Calculated properties

* K<sub>4</sub>InBr<sub>2</sub>Cl<sub>3</sub> (C2/m): HSE06 mean distance from Br to its 6 nearest neighbours 3.292 Å, mean distance from Cl to its 6 nearest neighbours 3.224 Å
* FrRbK<sub>2</sub>Br<sub>4</sub> (P2/m): r2SCAN mean distance from Br to its 6 nearest neighbours 3.459 Å
* Na<sub>5</sub>AuBr<sub>4</sub> (C2/m): HSE06 mean distance from Br to its 6 nearest neighbours 2.994 Å